Crystal, Case, Method, Remark, Thermodynamic charge-state transition energy (+4/+3) from the valence band top of In0.5Ga0.5As [eV]
missing oxygen atom with 2 added hydrogen atoms near the interface of Al2O3 with the cation-terminated In0.5Ga0.5As(001) substrate, "d = 0.1 Å into In0.5Ga0.5As, measured from interface 1 (Al2O3 on the upper, cation-terminated (001) face of In0.5Ga0.5As)", HSE, one site in one model; a metastable level; the passivant doesn't stay bonded at the defect; this method missed its lab check, 0.23